First-principles data

Task: estimate the PBEsol ΔSCF on r2SCAN geometries result for barium substituting for hafnium adjacent to a fluorine interstitial defect in monoclinic hafnium(IV) oxide [P21/c] (charge -3, on the O site with 3 Hf at 2.04 to 2.14 Å, atom: O with 3 Hf at 1.97 to 2.81 Å, 2 O at 2.36 to 2.54 Å, 1 F at 2.47 Å and 1 Ba at 2.51 Å, part of the defect) (remark: such values missed their lab check).
Answer: O 1s core-level binding energy shift relative to the average over O sites in the perfect crystal -1.71 eV